We ran G0W0@ωB97X-D3(BJ)//ωB97X-D3(BJ) on gaseous Ru(CO)2 (name: dicarbonylruthenium) (remark: not checked against measurements) and found that its vertical ionization energy from occupied level 1 (counted from the HOMO, degenerate levels as one) is 7.3 eV, its vertical ionization energy from occupied level 2 (counted from the HOMO, degenerate levels as one) is 8.6 eV, its vertical ionization energy from occupied level 3 (counted from the HOMO, degenerate levels as one) is 9.8 eV, its vertical ionization energy from occupied level 4 (counted from the HOMO, degenerate levels as one) is 14.8 eV, its vertical ionization energy from occupied level 5 (counted from the HOMO, degenerate levels as one) is 15.1 eV and its vertical ionization energy from occupied level 6 (counted from the HOMO, degenerate levels as one) is 15.4 eV.

We ran G0W0@ωB97X-D3(BJ)//ωB97X-D3(BJ) on gaseous InEt (name: ethylindium) and found that its vertical ionization energy from occupied level 1 (counted from the HOMO, degenerate levels as one) is 7.3 eV.

We ran G0W0@ωB97X-D3(BJ)//ωB97X-D3(BJ) on gaseous ZnEt(SMe) (name: ethyl(methanethiolato)zinc) and found that its vertical ionization energy from occupied level 1 (counted from the HOMO, degenerate levels as one) is 8.8 eV.

When gaseous SiHCl2 (name: dichlorosilyl radical) is calculated with G0W0@ωB97X-D3(BJ)//ωB97X-D3(BJ) (remark: not checked against measurements), the vertical ionization energy from occupied level 1 (counted from the HOMO, degenerate levels as one) is 9.2 eV, the vertical ionization energy from occupied level 2 (counted from the HOMO, degenerate levels as one) is 12.3 eV, the vertical ionization energy from occupied level 3 (counted from the HOMO, degenerate levels as one) is 12.6 eV, the vertical ionization energy from occupied level 4 (counted from the HOMO, degenerate levels as one) is 13.1 eV, the vertical ionization energy from occupied level 5 (counted from the HOMO, degenerate levels as one) is 13.5 eV and the vertical ionization energy from occupied level 6 (counted from the HOMO, degenerate levels as one) is 14.3 eV.

When gaseous Zr(iPr)Cl3 (name: trichloro(isopropyl)zirconium) is calculated with G0W0@ωB97X-D3(BJ)//ωB97X-D3(BJ) (remark: not checked against measurements), the vertical ionization energy from occupied level 1 (counted from the HOMO, degenerate levels as one) is 9.5 eV, the vertical ionization energy from occupied level 2 (counted from the HOMO, degenerate levels as one) is 11.8 eV, the vertical ionization energy from occupied level 3 (counted from the HOMO, degenerate levels as one) is 12.0 eV, the vertical ionization energy from occupied level 4 (counted from the HOMO, degenerate levels as one) is 12.3 eV, the vertical ionization energy from occupied level 5 (counted from the HOMO, degenerate levels as one) is 12.5 eV and the vertical ionization energy from occupied level 6 (counted from the HOMO, degenerate levels as one) is 12.7 eV.

When gaseous TaCl3 (name: tantalum trichloride) is calculated with G0W0@ωB97X-D3(BJ)//ωB97X-D3(BJ) (remark: not checked against measurements; a ground state's spin is unsure; spin-contaminated), the vertical ionization energy from occupied level 1 (counted from the HOMO, degenerate levels as one) is 7.5 eV, the vertical ionization energy from occupied level 2 (counted from the HOMO, degenerate levels as one) is 12.4 eV, the vertical ionization energy from occupied level 3 (counted from the HOMO, degenerate levels as one) is 12.9 eV, the vertical ionization energy from occupied level 4 (counted from the HOMO, degenerate levels as one) is 13.0 eV, the vertical ionization energy from occupied level 5 (counted from the HOMO, degenerate levels as one) is 14.0 eV and the vertical ionization energy from occupied level 6 (counted from the HOMO, degenerate levels as one) is 14.7 eV.

When gaseous CH2ClI (name: chloroiodomethane) is calculated with G0W0@ωB97X-D3(BJ)//ωB97X-D3(BJ), the vertical ionization energy from occupied level 1 (counted from the HOMO, degenerate levels as one) is 10.0 eV, the vertical ionization energy from occupied level 2 (counted from the HOMO, degenerate levels as one) is 11.4 eV, the vertical ionization energy from occupied level 3 (counted from the HOMO, degenerate levels as one) is 11.8 eV, the vertical ionization energy from occupied level 4 (counted from the HOMO, degenerate levels as one) is 14.0 eV, the vertical ionization energy from occupied level 5 (counted from the HOMO, degenerate levels as one) is 15.3 eV and the vertical ionization energy from occupied level 6 (counted from the HOMO, degenerate levels as one) is 16.6 eV.

We ran G0W0@ωB97X-D3(BJ)//ωB97X-D3(BJ) on gaseous TaOI (name: iodooxotantalum) (remark: not checked against measurements; a ground state's spin is unsure) and found that its vertical ionization energy from occupied level 1 (counted from the HOMO, degenerate levels as one) is 8.0 eV, its vertical ionization energy from occupied level 2 (counted from the HOMO, degenerate levels as one) is 8.4 eV, its vertical ionization energy from occupied level 3 (counted from the HOMO, degenerate levels as one) is 10.2 eV, its vertical ionization energy from occupied level 4 (counted from the HOMO, degenerate levels as one) is 10.2 eV, its vertical ionization energy from occupied level 5 (counted from the HOMO, degenerate levels as one) is 10.5 eV and its vertical ionization energy from occupied level 6 (counted from the HOMO, degenerate levels as one) is 11.4 eV.

When gaseous GeMeBr (name: bromo(methyl)germanium) is calculated with G0W0@ωB97X-D3(BJ)//ωB97X-D3(BJ), the vertical ionization energy from occupied level 1 (counted from the HOMO, degenerate levels as one) is 9.1 eV, the vertical ionization energy from occupied level 2 (counted from the HOMO, degenerate levels as one) is 10.7 eV, the vertical ionization energy from occupied level 3 (counted from the HOMO, degenerate levels as one) is 11.6 eV, the vertical ionization energy from occupied level 4 (counted from the HOMO, degenerate levels as one) is 14.5 eV and the vertical ionization energy from occupied level 5 (counted from the HOMO, degenerate levels as one) is 16.3 eV.

When gaseous GaF3(OMe2) (name: (dimethyl ether)trifluorogallium) is calculated with G0W0@ωB97X-D3(BJ)//ωB97X-D3(BJ), the vertical ionization energy from occupied level 1 (counted from the HOMO, degenerate levels as one) is 12.7 eV.

We ran G0W0@ωB97X-D3(BJ)//ωB97X-D3(BJ) on gaseous CF4 (name: carbon tetrafluoride) and found that its vertical ionization energy from occupied level 1 (counted from the HOMO, degenerate levels as one) is 16.4 eV, its vertical ionization energy from occupied level 2 (counted from the HOMO, degenerate levels as one) is 17.5 eV and its vertical ionization energy from occupied level 3 (counted from the HOMO, degenerate levels as one) is 18.4 eV.

When gaseous c-C4H6F2 (name: 1,1-difluorocyclobutane) is calculated with G0W0@ωB97X-D3(BJ)//ωB97X-D3(BJ), the vertical ionization energy from occupied level 1 (counted from the HOMO, degenerate levels as one) is 11.7 eV, the vertical ionization energy from occupied level 2 (counted from the HOMO, degenerate levels as one) is 12.6 eV, the vertical ionization energy from occupied level 3 (counted from the HOMO, degenerate levels as one) is 12.6 eV, the vertical ionization energy from occupied level 4 (counted from the HOMO, degenerate levels as one) is 13.0 eV, the vertical ionization energy from occupied level 5 (counted from the HOMO, degenerate levels as one) is 14.3 eV and the vertical ionization energy from occupied level 6 (counted from the HOMO, degenerate levels as one) is 14.6 eV.

When gaseous Ga(EtCp)Me (name: (ethylcyclopentadienyl)(methyl)gallium) is calculated with G0W0@ωB97X-D3(BJ)//ωB97X-D3(BJ) (remark: not checked against measurements), the vertical ionization energy from occupied level 1 (counted from the HOMO, degenerate levels as one) is 6.8 eV, the vertical ionization energy from occupied level 2 (counted from the HOMO, degenerate levels as one) is 8.1 eV, the vertical ionization energy from occupied level 3 (counted from the HOMO, degenerate levels as one) is 8.5 eV, the vertical ionization energy from occupied level 4 (counted from the HOMO, degenerate levels as one) is 8.6 eV, the vertical ionization energy from occupied level 5 (counted from the HOMO, degenerate levels as one) is 10.6 eV and the vertical ionization energy from occupied level 6 (counted from the HOMO, degenerate levels as one) is 11.4 eV.

When gaseous Ni(CO)2(CNMe) (name: dicarbonyl(methyl isocyanide)nickel) is calculated with G0W0@ωB97X-D3(BJ)//ωB97X-D3(BJ) (remark: not checked against measurements), the vertical ionization energy from occupied level 1 (counted from the HOMO, degenerate levels as one) is 7.3 eV, the vertical ionization energy from occupied level 2 (counted from the HOMO, degenerate levels as one) is 7.3 eV, the vertical ionization energy from occupied level 3 (counted from the HOMO, degenerate levels as one) is 7.5 eV, the vertical ionization energy from occupied level 4 (counted from the HOMO, degenerate levels as one) is 7.6 eV, the vertical ionization energy from occupied level 5 (counted from the HOMO, degenerate levels as one) is 7.8 eV and the vertical ionization energy from occupied level 6 (counted from the HOMO, degenerate levels as one) is 13.0 eV.

When gaseous InMe(NHtBu) (name: (tert-butylamido)(methyl)indium) is calculated with G0W0@ωB97X-D3(BJ)//ωB97X-D3(BJ) (remark: not checked against measurements), the vertical ionization energy from occupied level 1 (counted from the HOMO, degenerate levels as one) is 7.1 eV, the vertical ionization energy from occupied level 2 (counted from the HOMO, degenerate levels as one) is 8.2 eV, the vertical ionization energy from occupied level 3 (counted from the HOMO, degenerate levels as one) is 9.7 eV, the vertical ionization energy from occupied level 4 (counted from the HOMO, degenerate levels as one) is 10.3 eV, the vertical ionization energy from occupied level 5 (counted from the HOMO, degenerate levels as one) is 11.7 eV and the vertical ionization energy from occupied level 6 (counted from the HOMO, degenerate levels as one) is 11.9 eV.

When gaseous SiN (name: silicon mononitride) is calculated with G0W0@ωB97X-D3(BJ)//ωB97X-D3(BJ) (remark: not checked against measurements), the vertical ionization energy from occupied level 1 (counted from the HOMO, degenerate levels as one) is 10.3 eV, the vertical ionization energy from occupied level 2 (counted from the HOMO, degenerate levels as one) is 10.9 eV, the vertical ionization energy from occupied level 3 (counted from the HOMO, degenerate levels as one) is 11.9 eV, the vertical ionization energy from occupied level 4 (counted from the HOMO, degenerate levels as one) is 13.6 eV, the vertical ionization energy from occupied level 5 (counted from the HOMO, degenerate levels as one) is 14.7 eV and the vertical ionization energy from occupied level 6 (counted from the HOMO, degenerate levels as one) is 23.2 eV.

We ran G0W0@ωB97X-D3(BJ)//ωB97X-D3(BJ) on gaseous SnMe3(acac) (name: (acetylacetonato)trimethyltin) and found that its vertical ionization energy from occupied level 1 (counted from the HOMO, degenerate levels as one) is 8.7 eV.

We ran G0W0@ωB97X-D3(BJ)//ωB97X-D3(BJ) on gaseous GeMe2(tBu) (name: (tert-butyl)dimethylgermanium) (remark: not checked against measurements) and found that its vertical ionization energy from occupied level 1 (counted from the HOMO, degenerate levels as one) is 7.3 eV, its vertical ionization energy from occupied level 2 (counted from the HOMO, degenerate levels as one) is 9.3 eV, its vertical ionization energy from occupied level 3 (counted from the HOMO, degenerate levels as one) is 9.6 eV, its vertical ionization energy from occupied level 4 (counted from the HOMO, degenerate levels as one) is 10.4 eV, its vertical ionization energy from occupied level 5 (counted from the HOMO, degenerate levels as one) is 10.6 eV and its vertical ionization energy from occupied level 6 (counted from the HOMO, degenerate levels as one) is 11.8 eV.